Relaxed structures from a DFT study of Nb on Si's site at the Si core of the basal 90° Shockley partial in SiC (P63mc)

They can include metastable forms and reference structures, such as a clean host or a free molecule. Learned potentials proposed many of the starting structures, and made any amorphous part.

The defect in the dipole's cell (C448NbSi447, net moment 1 μB), relaxed in r2SCAN:
896
Lattice="19.5527 -20.1928 -1.5565 17.7566 20.1928 1.5522 0 0 12.3107" pbc="T T T"
Si 8.975 -2.385 -0.185
C 8.89 -5.502 -0.063
C 17.583 -17.965 -0.013
Si 19.374 -17.342 -0.008
C 19.458 -15.449 -0.009
Si 15.942 -14.796 -0.011
Si 21.246 -14.823 -0.011
C 15.973 -12.904 -0.011
C 21.285 -12.921 -0.013
Si 14.213 -12.264 -0.012
Si 19.514 -12.287 -0.011
Si 24.854 -12.31 -0.02
C 14.207 -10.393 -0.014
C 19.522 -10.395 -0.011
C 24.866 -10.399 -0.014
Si 12.43 -9.787 -0.012
Si 17.744 -9.764 -0.01
Si 23.084 -9.756 -0.012
Si 28.433 -9.763 -0.016
C 12.412 -7.913 -0.018
C 17.721 -7.871 -0.01
C 23.076 -7.845 -0.01
C 28.443 -7.834 -0.009
Si 8.883 -7.351 -0.035
Si 14.172 -7.28 -0.012
Si 19.49 -7.24 -0.009
Si 24.858 -7.2 -0.009
Si 30.236 -7.21 -0.018
C 14.13 -5.403 -0.009
C 19.437 -5.35 -0.008
C 24.829 -5.288 -0.004
C 30.262 -5.294 -0.023
Si 10.645 -4.885 -0.019
Si 5.409 -4.811 -0.021
Si 15.875 -4.747 -0.007
Si 21.202 -4.706 -0.01
Si 32.086 -4.697 -0.012
Si 26.619 -4.623 0.029
C 10.653 -3.055 -0.009
C 5.491 -2.925 -0.019
C 15.774 -2.856 0
C 21.086 -2.81 -0.012
C 32.171 -2.796 -0.018
Si 13.989 -2.253 0.003
Si 3.791 -2.238 0.011
Si 19.265 -2.197 -0.007
Si 24.64 -2.116 0.009
Si 30.382 -2.13 -0.042
C 13.784 -0.366 0.027
C 19.054 -0.312 -0.004
C 36.013 -0.305 -0.004
C 26.563 -2.69 0.087
C 4.056 -0.345 0.072
Si 5.934 0.244 0.123
Si 11.99 0.229 0.07
Si 27.166 0.537 0.365
Si 9.406 0.205 1.201
C 8.072 -3.027 1.362
Si 25.072 0.542 1.399
C 8.968 2.096 1.413
C 30.14 2.202 1.421
C 20.236 -17.98 1.534
C 22.122 -15.466 1.53
C 16.809 -15.431 1.529
Si 23.922 -14.851 1.522
Si 18.588 -14.807 1.528
C 13.345 -12.855 1.532
C 18.626 -12.911 1.528
C 23.955 -12.939 1.521
Si 16.859 -12.279 1.528
Si 22.18 -12.295 1.526
C 11.55 -10.408 1.528
C 16.861 -10.396 1.528
C 22.192 -10.394 1.527
C 27.54 -10.41 1.522
Si 9.773 -9.804 1.524
Si 15.086 -9.772 1.528
Si 20.409 -9.761 1.528
Si 25.761 -9.755 1.525
C 9.765 -7.94 1.512
C 15.064 -7.889 1.526
C 20.392 -7.861 1.53
C 25.762 -7.833 1.529
Si 11.53 -7.322 1.526
Si 16.825 -7.254 1.529
Si 22.168 -7.225 1.529
Si 27.549 -7.191 1.534
C 6.257 -5.454 1.516
C 11.509 -5.461 1.529
C 16.773 -5.369 1.532
C 22.119 -5.33 1.531
C 27.558 -5.271 1.545
Si 8.03 -4.875 1.457
Si 13.242 -4.785 1.529
Si 18.527 -4.725 1.531
Si 23.893 -4.676 1.533
Si 29.387 -4.663 1.532
C 2.89 -2.871 1.542
C 13.168 -2.895 1.541
C 18.412 -2.832 1.533
C 23.776 -2.781 1.534
C 29.46 -2.767 1.529
Si 6.373 -2.357 1.526
Si 11.396 -2.31 1.526
Si 16.61 -2.216 1.541
Si 21.938 -2.174 1.531
Si 33.118 -2.178 1.527
C 21.692 -0.292 1.529
C 33.359 -0.283 1.5
Si 19.891 0.329 1.539
Si 29.944 0.349 1.492
Si 35.162 0.336 1.525
C 14.38 2.178 1.549
C 19.718 2.221 1.54
C 24.858 2.389 1.523
Si 5.184 2.797 1.544
Si 10.752 2.757 1.515
Si 16.151 2.822 1.545
Si 21.46 2.865 1.536
Si 31.872 2.882 1.532
C 5.25 4.697 1.536
C 10.688 4.66 1.53
C 16.066 4.713 1.541
C 21.392 4.75 1.543
C 31.92 4.776 1.545
Si 7.057 5.308 1.508
Si 12.469 5.316 1.539
Si 17.835 5.356 1.541
Si 23.142 5.405 1.548
Si 28.422 5.476 1.542
C 7.078 7.229 1.526
C 12.443 7.226 1.54
C 17.797 7.251 1.542
C 23.117 7.284 1.547
C 28.42 7.339 1.537
Si 10.655 7.853 1.537
Si 16.012 7.87 1.542
Si 21.34 7.888 1.544
Si 26.647 7.923 1.547
C 10.658 9.771 1.541
C 16.007 9.764 1.543
C 21.328 9.766 1.542
C 26.641 9.782 1.539
Si 14.229 10.4 1.543
Si 19.557 10.396 1.543
Si 24.866 10.387 1.54
C 14.252 12.306 1.546
C 19.572 12.287 1.544
C 24.865 12.253 1.535
Si 16.041 12.928 1.546
Si 21.347 12.899 1.542
C 16.097 14.822 1.549
C 21.39 14.781 1.543
Si 17.893 15.449 1.549
Si 27.663 -2.104 1.598
C 11.155 -0.42 1.592
C 1.347 -0.317 1.552
C 16.391 -0.33 1.557
Si 3.154 0.303 1.568
Si 14.569 0.285 1.582
C 3.356 2.194 1.552
Si 26.6 2.995 1.559
C 26.66 4.849 1.571
C 18.007 17.345 1.556
Si 16.258 17.993 1.552
C 28.163 -0.257 1.716
C 6.746 -0.522 1.758
C 8.278 -0.526 2.471
Si 8.809 -2.356 2.905
Si 8.882 -7.338 3.046
C 8.879 -5.478 3.02
Si 10.618 -4.83 3.049
Si 24.685 -2.119 3.042
C 30.818 -0.258 3.015
C 24.413 -0.234 3
Si 22.552 0.361 3.048
Si 7.942 2.719 2.971
C 7.955 4.642 3.026
C 17.581 -17.963 3.068
Si 19.372 -17.34 3.07
C 19.456 -15.447 3.068
Si 15.959 -14.777 3.073
Si 21.244 -14.822 3.067
C 15.983 -12.893 3.071
C 21.284 -12.92 3.065
Si 14.216 -12.265 3.074
Si 19.513 -12.287 3.067
Si 24.856 -12.312 3.058
C 14.21 -10.395 3.071
C 19.521 -10.395 3.068
C 24.867 -10.4 3.063
Si 12.433 -9.791 3.066
Si 17.743 -9.765 3.068
Si 23.085 -9.756 3.066
Si 28.433 -9.762 3.064
C 12.419 -7.923 3.06
C 17.72 -7.872 3.068
C 23.077 -7.845 3.068
C 28.442 -7.833 3.073
Si 14.174 -7.281 3.064
Si 19.489 -7.241 3.069
Si 24.859 -7.201 3.068
Si 30.236 -7.21 3.075
C 14.133 -5.404 3.064
C 19.435 -5.351 3.07
C 24.832 -5.29 3.068
C 30.264 -5.294 3.084
Si 5.409 -4.817 3.065
Si 15.874 -4.745 3.07
Si 21.2 -4.708 3.069
Si 32.09 -4.702 3.074
Si 26.623 -4.624 3.074
C 5.497 -2.939 3.073
C 10.575 -2.935 3.056
C 15.77 -2.852 3.077
C 21.08 -2.815 3.069
C 32.186 -2.808 3.079
C 26.575 -2.691 3.076
Si 3.786 -2.247 3.081
Si 13.979 -2.246 3.085
Si 19.263 -2.198 3.073
Si 30.416 -2.122 3.071
C 13.699 -0.365 3.139
C 3.974 -0.35 3.11
C 19.045 -0.315 3.071
C 36.002 -0.302 3.076
Si 5.767 0.241 3.146
Si 0.505 0.321 3.094
Si 17.245 0.312 3.085
Si 32.563 0.358 3.053
C 6.07 2.131 3.067
C 11.661 2.12 3.086
C 17.066 2.205 3.081
C 22.342 2.247 3.079
C 27.303 2.284 3.108
C 32.711 2.254 3.079
Si 2.491 2.831 3.093
Si 13.451 2.783 3.089
Si 18.82 2.844 3.077
Si 24.056 2.93 3.096
Si 34.491 2.871 3.077
Nb 29.23 2.957 3.108
C 13.376 4.681 3.08
C 18.738 4.731 3.079
C 24.027 4.802 3.099
C 29.31 5.005 3.103
Si 9.759 5.279 3.064
Si 15.155 5.335 3.081
Si 20.497 5.374 3.081
Si 25.78 5.447 3.106
Si 31.094 5.467 3.086
C 9.758 7.207 3.074
C 15.121 7.238 3.081
C 20.461 7.263 3.082
C 25.77 7.314 3.093
Si 7.978 7.862 3.069
Si 13.333 7.86 3.081
Si 18.682 7.878 3.081
Si 23.992 7.905 3.086
Si 29.312 7.917 3.087
C 13.332 9.766 3.083
C 18.671 9.765 3.081
C 23.982 9.772 3.08
Si 11.553 10.417 3.081
Si 16.898 10.399 3.082
Si 22.21 10.392 3.081
C 11.569 12.34 3.084
C 16.919 12.297 3.084
C 22.216 12.271 3.08
Si 13.368 12.947 3.084
Si 18.7 12.918 3.084
Si 23.989 12.871 3.073
C 13.414 14.846 3.086
C 18.754 14.808 3.087
Si 20.54 15.428 3.085
Si 15.224 15.465 3.087
C 15.33 17.364 3.089
Si 18.913 17.979 3.095
Si 11.82 0.22 3.187
Si 27.844 0.548 3.413
Si 8.34 0.214 4.293
C 8.058 -3.006 4.496
Si 29.985 0.55 4.47
C 8.796 2.082 4.503
C 20.236 -17.978 4.608
C 22.122 -15.463 4.604
C 16.814 -15.432 4.611
Si 18.59 -14.807 4.61
Si 23.921 -14.849 4.597
C 13.323 -12.884 4.609
C 18.627 -12.911 4.608
C 23.955 -12.938 4.597
Si 16.861 -12.278 4.61
Si 22.18 -12.295 4.603
C 11.552 -10.4 4.608
C 16.862 -10.395 4.609
C 22.192 -10.394 4.605
C 27.539 -10.411 4.599
Si 9.773 -9.803 4.6
Si 15.087 -9.769 4.609
Si 20.41 -9.76 4.606
Si 25.761 -9.755 4.603
C 9.766 -7.941 4.585
C 15.063 -7.886 4.606
C 20.394 -7.859 4.607
C 25.761 -7.831 4.607
Si 11.529 -7.32 4.59
Si 16.825 -7.254 4.607
Si 22.17 -7.223 4.607
Si 27.545 -7.181 4.612
C 6.257 -5.461 4.597
C 11.508 -5.456 4.582
C 16.772 -5.369 4.609
C 22.126 -5.325 4.607
C 27.535 -5.248 4.625
Si 8.021 -4.867 4.556
Si 13.248 -4.796 4.604
Si 18.526 -4.725 4.609
Si 23.904 -4.669 4.605
Si 29.34 -4.611 4.609
C 2.892 -2.865 4.621
C 13.182 -2.916 4.613
C 18.411 -2.833 4.612
C 23.81 -2.766 4.596
C 29.34 -2.64 4.605
Si 11.415 -2.363 4.626
Si 6.377 -2.298 4.609
Si 16.611 -2.216 4.616
Si 21.95 -2.173 4.601
Si 33.129 -2.176 4.61
C 1.361 -0.317 4.641
C 16.404 -0.33 4.623
C 21.692 -0.293 4.578
C 33.361 -0.282 4.608
Si 14.594 0.288 4.64
Si 19.89 0.328 4.601
Si 35.161 0.338 4.618
Si 25.124 0.388 4.599
C 3.371 2.189 4.635
C 14.395 2.181 4.622
C 19.713 2.22 4.615
C 24.921 2.284 4.647
Si 10.682 2.685 4.598
Si 5.204 2.782 4.628
Si 16.158 2.825 4.62
Si 21.454 2.865 4.617
Si 31.94 2.94 4.646
C 10.655 4.619 4.61
C 5.258 4.688 4.615
C 16.07 4.714 4.619
C 21.389 4.751 4.62
C 26.661 4.83 4.647
C 31.95 4.815 4.625
Si 7.065 5.294 4.588
Si 12.451 5.295 4.615
Si 17.838 5.357 4.619
Si 23.136 5.417 4.626
C 7.081 7.222 4.604
C 12.435 7.215 4.617
C 17.798 7.252 4.62
C 23.112 7.292 4.624
C 28.418 7.344 4.642
Si 10.652 7.854 4.614
Si 16.013 7.87 4.619
Si 21.337 7.891 4.621
Si 26.646 7.926 4.631
C 10.658 9.771 4.618
C 16.007 9.765 4.62
C 21.326 9.768 4.62
C 26.64 9.783 4.617
Si 14.23 10.403 4.621
Si 19.556 10.397 4.621
Si 24.866 10.389 4.617
C 14.252 12.309 4.623
C 19.571 12.287 4.622
C 24.866 12.259 4.612
Si 16.041 12.929 4.623
Si 21.346 12.899 4.62
C 16.097 14.824 4.626
C 21.389 14.779 4.622
Si 17.893 15.451 4.626
C 18.005 17.349 4.633
Si 16.254 17.994 4.63
Si 27.385 -2.077 4.675
C 6.595 -0.402 4.688
Si 3.181 0.298 4.667
Si 26.627 2.967 4.685
Si 28.416 5.481 4.658
C 11.025 -0.533 4.836
C 26.914 -0.244 4.807
C 30.237 2.357 4.785
C 9.483 -0.554 5.513
Si 8.974 -2.385 5.97
C 19.461 -15.448 6.148
Si 15.942 -14.795 6.147
Si 21.248 -14.823 6.146
C 15.972 -12.904 6.146
C 21.286 -12.92 6.143
Si 14.207 -12.272 6.147
Si 19.515 -12.287 6.145
Si 24.854 -12.31 6.136
C 14.206 -10.398 6.145
C 19.522 -10.395 6.145
C 24.866 -10.399 6.141
Si 12.431 -9.784 6.145
Si 17.744 -9.764 6.146
Si 23.085 -9.756 6.143
Si 28.433 -9.763 6.139
C 12.413 -7.912 6.138
C 17.722 -7.871 6.146
C 23.076 -7.845 6.146
C 28.443 -7.834 6.146
Si 8.883 -7.351 6.121
Si 14.172 -7.279 6.145
Si 19.491 -7.24 6.146
Si 24.858 -7.2 6.146
Si 30.236 -7.209 6.138
C 8.89 -5.502 6.093
C 14.13 -5.403 6.147
C 19.437 -5.35 6.147
C 30.262 -5.293 6.134
Si 10.644 -4.885 6.136
Si 5.409 -4.811 6.134
Si 15.875 -4.746 6.149
Si 21.202 -4.706 6.146
Si 32.083 -4.693 6.144
C 10.653 -3.054 6.146
C 5.491 -2.925 6.137
C 21.086 -2.811 6.143
C 32.165 -2.787 6.14
Si 19.265 -2.197 6.149
Si 30.374 -2.116 6.129
C 24.237 -0.264 6.101
C 30.634 -0.227 6.081
Si 22.489 0.35 6.128
Si 32.501 0.375 6.127
C 11.688 2.121 6.141
Si 7.954 2.723 6.09
C 7.959 4.645 6.125
Si 9.759 5.282 6.144
Si 7.978 7.862 6.146
C 17.598 -17.966 6.15
Si 19.382 -17.342 6.151
C 24.829 -5.288 6.151
Si 26.619 -4.623 6.186
C 15.774 -2.856 6.155
C 26.564 -2.691 6.247
Si 13.988 -2.253 6.158
Si 3.791 -2.238 6.166
Si 24.643 -2.119 6.166
C 13.784 -0.365 6.182
C 4.056 -0.345 6.227
C 19.054 -0.312 6.151
C 36.014 -0.304 6.15
Si 11.99 0.229 6.226
Si 0.502 0.323 6.168
Si 17.239 0.311 6.165
C 6.101 2.141 6.184
C 17.063 2.204 6.161
C 22.33 2.245 6.155
C 32.739 2.258 6.18
C 27.513 2.352 6.221
Si 2.489 2.834 6.167
Si 13.463 2.795 6.152
Si 18.819 2.841 6.158
Si 24.044 2.936 6.163
Si 29.273 2.949 6.228
Si 34.506 2.869 6.171
C 13.38 4.688 6.155
C 18.737 4.729 6.158
C 24.021 4.804 6.16
C 29.291 4.827 6.182
Si 15.158 5.338 6.156
Si 20.497 5.374 6.159
Si 25.776 5.443 6.182
Si 31.065 5.429 6.165
C 9.759 7.21 6.152
C 15.123 7.24 6.157
C 20.461 7.263 6.16
C 25.766 7.311 6.169
Si 13.334 7.859 6.155
Si 18.681 7.879 6.159
Si 23.99 7.905 6.163
Si 29.311 7.933 6.17
C 13.334 9.764 6.158
C 18.671 9.765 6.16
C 23.982 9.772 6.157
Si 11.556 10.412 6.158
Si 16.898 10.399 6.16
Si 22.21 10.391 6.158
C 11.575 12.329 6.163
C 16.919 12.297 6.162
C 22.217 12.271 6.158
Si 13.37 12.946 6.164
Si 18.7 12.919 6.161
Si 23.99 12.868 6.153
C 13.419 14.845 6.168
C 18.754 14.809 6.164
Si 20.54 15.43 6.163
Si 15.226 15.465 6.166
C 15.336 17.363 6.17
Si 18.914 17.98 6.175
Si 5.934 0.244 6.278
Si 27.175 0.533 6.53
Si 9.406 0.205 7.357
C 8.072 -3.027 7.518
Si 8.03 -4.875 7.613
Si 25.078 0.534 7.557
C 8.968 2.096 7.568
C 20.242 -17.98 7.691
C 22.124 -15.466 7.686
C 16.81 -15.433 7.685
Si 23.923 -14.851 7.678
Si 18.588 -14.808 7.684
C 13.326 -12.881 7.686
C 18.625 -12.911 7.683
C 23.956 -12.939 7.677
Si 16.858 -12.28 7.684
Si 22.181 -12.295 7.681
C 11.55 -10.407 7.684
C 16.861 -10.397 7.683
C 22.192 -10.394 7.683
C 27.54 -10.41 7.678
Si 9.773 -9.805 7.68
Si 15.086 -9.774 7.684
Si 20.41 -9.761 7.684
Si 25.761 -9.756 7.68
C 9.765 -7.94 7.667
C 15.064 -7.891 7.682
C 20.392 -7.861 7.685
C 25.762 -7.833 7.684
Si 11.53 -7.322 7.682
Si 16.825 -7.255 7.685
Si 22.168 -7.226 7.685
Si 27.549 -7.191 7.69
C 6.257 -5.455 7.671
C 11.509 -5.461 7.685
C 16.773 -5.37 7.687
C 22.119 -5.331 7.686
C 27.557 -5.272 7.702
Si 13.242 -4.785 7.685
Si 18.527 -4.725 7.686
Si 23.892 -4.677 7.688
Si 29.385 -4.662 7.688
C 2.89 -2.871 7.697
C 13.168 -2.894 7.696
C 18.412 -2.832 7.688
C 23.775 -2.783 7.689
C 29.454 -2.766 7.688
Si 6.373 -2.357 7.681
Si 11.396 -2.31 7.681
Si 16.61 -2.216 7.696
Si 21.938 -2.176 7.687
Si 33.119 -2.176 7.683
C 11.155 -0.42 7.747
C 1.348 -0.317 7.707
C 16.39 -0.331 7.712
C 21.691 -0.294 7.683
C 33.363 -0.284 7.656
Si 3.155 0.303 7.723
Si 14.569 0.285 7.737
Si 19.891 0.328 7.694
Si 35.167 0.336 7.681
Si 29.927 0.392 7.684
C 3.357 2.194 7.707
C 14.379 2.178 7.704
C 19.716 2.221 7.697
C 30.088 2.285 7.745
C 24.904 2.386 7.705
Si 5.185 2.797 7.7
Si 10.752 2.757 7.67
Si 16.149 2.822 7.699
Si 21.457 2.866 7.695
Si 31.867 2.893 7.708
C 5.251 4.698 7.691
C 10.688 4.66 7.685
C 16.065 4.713 7.696
C 21.39 4.751 7.699
C 26.662 4.848 7.729
C 31.923 4.78 7.703
Si 7.058 5.308 7.664
Si 12.469 5.316 7.694
Si 17.834 5.356 7.696
Si 23.141 5.407 7.706
Si 28.424 5.464 7.713
C 7.078 7.229 7.682
C 12.443 7.226 7.695
C 17.796 7.251 7.697
C 23.115 7.285 7.703
C 28.424 7.328 7.705
Si 10.655 7.853 7.692
Si 16.012 7.87 7.697
Si 21.338 7.889 7.699
Si 26.649 7.919 7.705
C 10.658 9.771 7.696
C 16.006 9.764 7.699
C 21.327 9.767 7.697
C 26.643 9.779 7.694
Si 14.229 10.401 7.699
Si 19.557 10.397 7.698
Si 24.866 10.385 7.695
C 14.252 12.307 7.702
C 19.572 12.287 7.699
C 24.866 12.253 7.69
Si 16.041 12.929 7.701
Si 21.347 12.9 7.697
C 16.097 14.823 7.704
C 21.39 14.781 7.698
Si 17.893 15.45 7.705
C 18.007 17.346 7.711
Si 16.258 17.994 7.708
Si 27.662 -2.097 7.763
Si 26.656 2.991 7.755
C 6.746 -0.522 7.914
C 28.156 -0.243 7.896
C 8.278 -0.526 8.627
Si 8.809 -2.356 9.061
Si 7.942 2.719 9.127
C 17.586 -17.966 9.221
Si 19.375 -17.341 9.225
C 19.456 -15.448 9.223
Si 15.951 -14.782 9.224
Si 21.244 -14.822 9.222
C 15.978 -12.897 9.224
C 21.284 -12.92 9.22
Si 14.209 -12.276 9.226
Si 19.513 -12.287 9.222
Si 24.856 -12.312 9.213
C 14.208 -10.402 9.223
C 19.522 -10.395 9.223
C 24.868 -10.4 9.219
Si 12.434 -9.79 9.221
Si 17.743 -9.766 9.223
Si 23.085 -9.757 9.221
Si 28.433 -9.762 9.219
C 12.419 -7.923 9.215
C 17.721 -7.873 9.224
C 23.077 -7.846 9.223
C 28.442 -7.834 9.229
Si 8.883 -7.338 9.201
Si 14.174 -7.28 9.219
Si 19.489 -7.241 9.224
Si 24.859 -7.201 9.223
Si 30.236 -7.21 9.23
C 8.879 -5.478 9.175
C 14.133 -5.404 9.22
C 19.435 -5.352 9.226
C 24.832 -5.291 9.224
C 30.264 -5.295 9.238
Si 5.41 -4.817 9.22
Si 10.618 -4.83 9.205
Si 15.874 -4.745 9.226
Si 21.199 -4.708 9.224
Si 32.09 -4.702 9.229
Si 26.622 -4.624 9.23
C 5.497 -2.939 9.228
C 10.575 -2.935 9.211
C 15.77 -2.852 9.232
C 21.079 -2.816 9.224
C 32.185 -2.808 9.234
C 26.571 -2.691 9.232
Si 3.786 -2.248 9.236
Si 13.98 -2.246 9.24
Si 19.262 -2.199 9.228
Si 24.681 -2.121 9.198
Si 30.415 -2.119 9.223
C 19.044 -0.315 9.226
C 30.824 -0.258 9.165
C 36.006 -0.304 9.231
C 24.407 -0.238 9.153
Si 0.508 0.321 9.249
Si 17.244 0.312 9.24
Si 22.55 0.36 9.202
Si 32.568 0.357 9.208
C 6.07 2.131 9.223
C 11.661 2.12 9.241
C 17.064 2.204 9.236
C 22.346 2.247 9.233
C 32.72 2.252 9.236
Si 2.494 2.831 9.25
Si 13.451 2.783 9.244
Si 18.816 2.844 9.232
Si 34.494 2.869 9.235
C 7.955 4.642 9.181
C 13.376 4.681 9.235
C 18.736 4.731 9.234
C 29.298 4.852 9.244
Si 9.759 5.279 9.22
Si 15.155 5.335 9.237
Si 20.495 5.376 9.236
Si 31.07 5.436 9.241
C 9.758 7.207 9.23
C 15.121 7.238 9.236
C 20.46 7.264 9.237
C 25.767 7.313 9.247
Si 7.979 7.862 9.224
Si 13.333 7.86 9.236
Si 18.681 7.879 9.236
Si 23.991 7.907 9.241
Si 29.311 7.922 9.242
C 13.332 9.766 9.238
C 18.671 9.766 9.237
C 23.982 9.772 9.235
Si 11.553 10.417 9.236
Si 16.898 10.399 9.237
Si 22.21 10.392 9.236
C 11.57 12.34 9.24
C 16.919 12.297 9.239
C 22.217 12.272 9.235
Si 13.367 12.948 9.239
Si 18.7 12.918 9.239
Si 23.99 12.87 9.229
C 13.413 14.848 9.24
C 18.754 14.808 9.242
Si 20.54 15.428 9.24
Si 15.224 15.465 9.242
C 15.331 17.364 9.244
C 13.699 -0.365 9.295
C 3.974 -0.349 9.266
Si 5.767 0.241 9.302
Si 11.82 0.22 9.342
C 27.522 2.376 9.299
Si 24.062 2.93 9.252
Si 29.275 2.998 9.252
C 24.025 4.803 9.254
Si 25.778 5.447 9.261
Si 18.913 17.979 9.25
Si 27.875 0.563 9.599
Si 8.34 0.214 10.448
Si 29.973 0.531 10.619
C 9.766 -7.942 10.739
Si 11.529 -7.32 10.745
C 11.507 -5.456 10.738
Si 8.021 -4.867 10.711
C 8.058 -3.006 10.651
C 21.69 -0.294 10.732
C 8.796 2.082 10.658
Si 7.065 5.294 10.743
C 20.235 -17.979 10.764
C 22.122 -15.464 10.76
C 16.809 -15.435 10.762
Si 18.587 -14.809 10.763
Si 23.921 -14.849 10.752
C 13.323 -12.887 10.766
C 18.625 -12.912 10.762
C 23.955 -12.938 10.752
Si 16.859 -12.28 10.763
Si 22.18 -12.295 10.758
C 11.551 -10.404 10.759
C 16.861 -10.396 10.763
C 22.192 -10.394 10.76
C 27.539 -10.411 10.755
Si 9.773 -9.805 10.754
Si 15.086 -9.77 10.76
Si 20.41 -9.76 10.761
Si 25.761 -9.755 10.758
C 15.063 -7.887 10.759
C 20.393 -7.859 10.762
C 25.761 -7.832 10.763
Si 16.825 -7.254 10.762
Si 22.17 -7.223 10.762
Si 27.544 -7.182 10.768
C 6.257 -5.461 10.752
C 16.772 -5.369 10.764
C 22.125 -5.325 10.763
C 27.534 -5.249 10.779
Si 13.248 -4.796 10.759
Si 18.526 -4.725 10.765
Si 23.903 -4.67 10.761
Si 29.338 -4.613 10.761
C 2.893 -2.865 10.777
C 13.182 -2.916 10.768
C 18.411 -2.833 10.767
C 23.808 -2.767 10.752
C 29.336 -2.644 10.754
Si 11.415 -2.363 10.781
Si 6.377 -2.298 10.764
Si 16.611 -2.216 10.771
Si 21.948 -2.173 10.756
Si 33.132 -2.18 10.763
Si 27.379 -2.068 10.826
C 6.595 -0.402 10.843
C 1.362 -0.318 10.798
C 16.404 -0.33 10.778
C 33.368 -0.287 10.76
Si 3.182 0.298 10.823
Si 14.594 0.288 10.795
Si 19.888 0.328 10.755
Si 35.165 0.335 10.772
Si 25.114 0.386 10.751
C 3.372 2.189 10.791
C 14.395 2.18 10.778
C 19.709 2.22 10.767
C 24.947 2.286 10.781
C 30.145 2.384 10.755
Si 10.683 2.685 10.754
Si 5.205 2.782 10.784
Si 16.157 2.825 10.775
Si 21.448 2.866 10.765
Si 31.896 2.934 10.771
Si 26.659 2.974 10.821
C 10.655 4.619 10.765
C 5.258 4.687 10.771
C 16.069 4.714 10.774
C 21.387 4.752 10.773
C 26.658 4.836 10.802
C 31.941 4.808 10.777
Si 12.451 5.295 10.771
Si 17.837 5.357 10.774
Si 23.133 5.421 10.778
Si 28.424 5.449 10.79
C 7.081 7.222 10.759
C 12.435 7.215 10.773
C 17.798 7.252 10.775
C 23.111 7.294 10.778
C 28.425 7.318 10.781
Si 10.653 7.854 10.769
Si 16.013 7.87 10.775
Si 21.336 7.892 10.776
Si 26.65 7.917 10.782
C 10.658 9.771 10.773
C 16.007 9.765 10.776
C 21.326 9.769 10.775
C 26.643 9.777 10.772
Si 14.23 10.403 10.775
Si 19.556 10.397 10.776
Si 24.868 10.387 10.773
C 14.252 12.309 10.777
C 19.571 12.287 10.777
C 24.867 12.257 10.767
Si 16.041 12.929 10.778
Si 21.346 12.899 10.775
C 16.097 14.823 10.78
C 21.389 14.779 10.777
Si 17.893 15.45 10.781
C 18.007 17.348 10.788
Si 16.256 17.993 10.785
C 11.025 -0.533 10.991
C 26.889 -0.235 10.951
C 9.483 -0.554 11.668
C 30.655 -0.255 12.206
Si 7.954 2.723 12.246
C 24.23 -0.262 12.256
Si 0.502 0.322 12.324
Si 17.239 0.312 12.32
Si 22.485 0.351 12.281
Si 32.5 0.365 12.274
C 6.101 2.14 12.339
C 11.688 2.121 12.297
C 17.063 2.204 12.317
C 22.323 2.245 12.296
C 32.717 2.253 12.3
Si 2.488 2.834 12.323
Si 13.463 2.795 12.308
Si 18.819 2.841 12.312
Si 24.036 2.938 12.29
Si 29.269 2.939 12.293
Si 34.493 2.867 12.31
C 7.959 4.645 12.281
C 13.381 4.688 12.31
C 18.737 4.729 12.313
C 24.019 4.807 12.308
C 29.293 4.817 12.328
Si 9.759 5.282 12.299
Si 15.158 5.338 12.311
Si 20.497 5.374 12.314
Si 25.775 5.447 12.331
Si 31.064 5.425 12.318
C 9.759 7.21 12.307
C 15.123 7.24 12.313
C 20.461 7.263 12.315
C 25.765 7.313 12.322
Si 7.979 7.862 12.302
Si 13.334 7.858 12.311
Si 18.681 7.878 12.315
Si 23.99 7.906 12.317
Si 29.311 7.928 12.315
C 13.334 9.763 12.313
C 18.671 9.765 12.315
C 23.982 9.772 12.312
Si 11.556 10.412 12.313
Si 16.898 10.399 12.315
Si 22.21 10.391 12.313
C 11.575 12.328 12.317
C 16.919 12.297 12.317
C 22.217 12.271 12.313
Si 13.37 12.945 12.318
Si 18.7 12.919 12.317
Si 23.991 12.867 12.308
C 13.42 14.842 12.321
C 18.754 14.809 12.319
Si 20.54 15.43 12.319
Si 15.227 15.463 12.321
C 15.339 17.361 12.324
Si 18.915 17.98 12.33
C 27.505 2.356 12.37
